{"compound": "monoclinic Ba2WO3F4", "space_group": "Cc, No. 9", "system": "Br_{O} (site 3 of 3), 1 out of 12", "method": "r2SCAN+D3(BJ)", "total spin moment ms of the cell [μB]": 1, "max. atomic spin moment ms [μB]": 0.327}
{"compound": "Y3Au2Zn", "space_group": "P4/mmm", "system": "(110) surface, 7.5 Å film", "method": "DFT-r2SCAN", "electron work function [eV]": 3.4}
{"compound": "TaW2MoP4", "space_group": "P-6m2", "system": "Cl substituting for P (next to 3 Ta and 3 W), 1 in 16", "method": "DFT-PBEsol", "density of electronic states g(E) within roughly 0.4 eV on either side of the Fermi level [states/eV per atom]": 0.450}
{"compound": "RbAuSeS2", "space_group": "C2/c", "method": "DFT (LDA)", "effective mass of electrons [mₑ]": 0.53}
{"compound": "TeSeO4", "space_group": "Cc", "method": "DFT-HSE06", "unit cell dimension a [angstrom]": 8.105, "lattice constant b [angstrom]": 12.68, "c [angstrom]": 4.517}
{"compound": "orthorhombic Mo-Co-Pt compound MoCo5Pt6", "space_group": "Immm, No. 71", "method": "DFT-r2SCAN", "remark": "doubtful", "density of electronic states g(E) within roughly 0.4 eV on either side of the Fermi level [states/eV per atom]": 0.720, "spin polarization near the Fermi level [%]": -41.33, "max. atomic spin moment ms [μB]": 2.108}
{"compound": "(10-10)-oriented trigonal SrSiV2O8 surface", "space_group": "P-3, No. 147", "system": "4.6 Å thick film", "method": "BEEF-vdW", "IP [eV]": 7.6}
{"compound": "SrLaAsS", "space_group": "R3m", "method": "SCAN", "effective mass of electrons [mₑ]": 0.36}
{"compound": "(1 0 1)-oriented tetragonal V-Cr-Al compound VCr4Al surface", "space_group": "P4/mmm, No. 123", "system": "8.2 Å thick film", "method": "DFT-r2SCAN", "remark": "doubtful: the run may have ended in a false, metastable or unconverged electronic or spin state", "density of electronic states g(E) within roughly 0.2 eV on either side of the Fermi level [states/eV per atom]": 0.765, "spin polarization near the Fermi level [%]": -13.68, "max. atomic spin moment ms [μB]": 2.295}
{"compound": "HfRh6Ge3P", "space_group": "P-6m2", "system": "neutral Rh vacancy (11-fold site), 33-atom cell, from the pure elements", "method": "DFT-PBEsol", "energy of formation [eV]": 1.5}
{"compound": "orthorhombic ruthenium iridium oxide RuIrO4", "space_group": "Cmmm, No. 65", "system": "F_{O} (next to 2 Ir and 1 Ru), 1 out of 16", "method": "HISS", "density of electronic states g(E) within roughly 0.4 eV on either side of the Fermi level [states/eV per atom]": 0.232}
{"compound": "tetragonal Mg-Ti-Cu-In compound MgTiCu4In2", "space_group": "P4/mmm, No. 123", "system": "neutral V_{In} (site 1 of 2), 32-atom host supercell, chemical potentials taken from the elemental phases", "method": "DFT-r2SCAN", "energy of formation [eV]": 1.8}
{"compound": "tetragonal La-Pt-Pd-Ga compound LaPtPdGa2", "space_group": "P4/nmm, No. 129", "method": "DFT-r2SCAN", "unit cell dimension a [angstrom]": 4.423, "c [angstrom]": 10.01, "calculated density [g/cm³]": 9.837, "mean NN distance [angstrom]": 2.676, "min. internuclear distance [angstrom]": 2.487}
{"compound": "rhombohedral barium lead scandium oxide Ba2PbSc4O9", "space_group": "R-3m, No. 166", "method": "DFT-HSE06", "cell volume per atom [Å3/atom]": 14}
{"compound": "hexagonal titanium molybdenum aluminum carbide Ti2MoAlC2", "space_group": "P6_3mc, No. 186", "method": "DFT-HSE06", "density of electronic states g(E) within roughly 0.4 eV on either side of the Fermi level [states/eV per atom]": 0.259}
{"compound": "tetragonal magnesium germanium diphosphide", "space_group": "P-4m2, No. 115", "system": "Se_{P}, 1 out of 16", "method": "DFT-r2SCAN", "unit cell dimension a [angstrom]": 3.893, "c [angstrom]": 5.880, "mean dopant-site bond length (CN = 4) [angstrom]": 2.575, "volumetric strain based on volume per atom [%]": 1.746}
{"compound": "tetragonal nickel indium antimonide Ni6InSb", "space_group": "P4/mmm, No. 123", "system": "neutral V_{Ni} (next to 8 Ni and 4 Sb), 32 atoms/cell", "method": "r2SCAN+rVV10", "remark": "doubtful: the average over energy may be far from the value at the Fermi level itself, and can even change the other way", "density of electronic states g(E) within roughly 0.4 eV on either side of the Fermi level [states/eV per atom]": 0.813}
{"compound": "tetragonal strontium mercury palladium antimonide Sr2HgPd4Sb3", "space_group": "P-4m2, No. 115", "method": "DFT-PBEsol", "cell volume per atom [Å3/atom]": 23}
{"compound": "monoclinic calcium phosphide CaP2", "space_group": "P2_1/m, No. 11", "method": "optB88-vdW", "theoretical energy gap [eV]": 0.0}
{"compound": "monoclinic TaSn2S4Se2", "space_group": "Cm, No. 8", "method": "rVV10", "density of electronic states g(E) within roughly 0.2 eV on either side of the Fermi level [states/eV per atom]": 0.239, "Hill-averaged shear modulus GH [GPa]": 17.44, "aggregate Young's modulus Y (VRH) [GPa]": 44.12, "Voigt-Reuss-Hill Poisson ratio ν_VRH": 0.265}
{"compound": "trigonal TaW3Se7Te", "space_group": "P3m1, No. 156", "system": "neutral V_{Se} (site 6 of 7), 48 atoms/cell", "method": "r2SCAN+rVV10", "average displacement of first-nearest-neighbor atoms away from the defect site [angstrom]": -0.080, "maximum host-atom displacement [angstrom]": 0.115}
{"compound": "NbPtCu3Ni", "space_group": "R3m", "method": "SevenNet-0 (machine-learned potential)", "polycrystalline transverse sound velocity [km s⁻¹]": 2.137, "Debye temperature ΘD from the average sound velocity [K]": 305.2}
{"compound": "tetragonal Ti2Pd2Au2InAl", "space_group": "P-4m2, No. 115", "system": "neutral In_{Pd}, 32 atoms/cell", "method": "DFT-PBEsol", "density of electronic states g(E) within roughly 0.4 eV on either side of the Fermi level [states/eV per atom]": 0.588}
{"compound": "rhombohedral GeBi2Te4", "space_group": "R-3m, No. 166", "system": "Ti_{Bi}, 1 out of 8", "method": "DFT (LDA)", "remark": "doubtful: it includes the strain energy of another functional's geometry", "substitution energy E_sub [eV]": -0.4}
{"compound": "tetragonal Mg-Hf-Zr compound Mg3HfZr12", "space_group": "P4/mmm, No. 123", "method": "DFT-r2SCAN", "unit cell dimension a [angstrom]": 4.500, "c [angstrom]": 17.92}
{"compound": "TiSe", "space_group": "P-6m2", "system": "S substituting for Se, 1 in 18", "method": "DFT-r2SCAN", "unit cell dimension a [angstrom]": 3.410, "c [angstrom]": 3.371, "mean dopant-site bond length (CN = 6) [angstrom]": 2.537, "volumetric strain based on volume per atom [%]": -0.734}
{"compound": "(11-20)-oriented trigonal mercury tin sulfide HgSnS surface", "space_group": "P3m1, No. 156", "system": "3.9 Å thick film", "method": "HSE12", "remark": "doubtful: it includes the strain energy of another functional's geometry", "surface energy σ [J m⁻²]": 0.1}
{"compound": "cubic beryllium zinc sulfide BeZn3S4", "space_group": "P-43m, No. 215", "method": "DFT-PBEsol", "effective mass of electrons [mₑ]": 0.23}
{"compound": "Ca3ZnAl3Sn2", "space_group": "P31m", "system": "In substituting for Sn, 1 in 12", "method": "PET-MAD-S 1.6 (machine-learned potential)", "substitution energy E_sub [eV]": 0.4}
{"compound": "L12 Pt3In", "method": "rev-vdW-DF2", "density of electronic states g(E) within roughly 0.4 eV on either side of the Fermi level [states/eV per atom]": 0.703}
{"compound": "rhombohedral Ga3AlB3N7", "space_group": "R3m, No. 160", "method": "SevenNet-0 (machine-learned potential)", "bulk modulus B [GPa]": 243}
{"compound": "HfW3C4", "space_group": "P-1", "system": "Nb substituting for W (site 2 of 2), 1 in 12", "method": "DFT-r2SCAN", "substitution energy E_sub [eV]": -2.1}